First-principles data

Within PBEsol, P diffusion along the Σ5(210)[001] symmetric tilt GB in bcc Mo (remark: the same calculation in r2SCAN missed its lab check; may depend on the cell's width) is found to have an energy of the P interstitial or interstitialcy above the most stable state of P there of 1.20 eV.